First-principles data

* FeCo2Ni2, (100)-oriented slab, approximately 11 Å thick, indexed in the ordered unit cell, with Cu on the outermost Co sites: GGA-PBEsol mean distance to the nearest neighbour 2.428 Å, height between the outermost atoms 9.838 Å, distance from a replaced site to the nearest atom of the rest of the film 2.440 Å
* TiSiGe (space group Fdd2): GGA-PBEsol volume 14.6 Å³ per atom
* 1T-stannic sulfide, 2D sheet, 2-layer-thick film: LDA electron affinity 5.42 eV; vs experimental value: SnS2 (P-3m1): electron affinity 4.16 eV (single crystal, 300 K, slight surface contamination, possible band bending, XPS and IPES)
* MnFeCo3Ni3 (space group P4mm), palladium atom occupying a nickel lattice site (PdNi) (next to 4 Co, 4 Fe and 4 Ni), 8.33% Pd-doped: r²SCAN lattice constant a 3.550 Å, lattice constant c 7.194 Å, mean distance from the doped site to its 12 nearest neighbours 2.561 Å, change in volume per atom 1.528 %